Computed values

Task: estimate the r²SCAN result for fluorite-type CoSi2 in Fm-3m.
Answer: square root of the Fermi-surface average of v_F² 7.98 10⁵ m/s, Drude plasma frequency for E ∥ a 6.54 eV, ħω_p,b 6.54 eV and unscreened plasma frequency along c 6.54 eV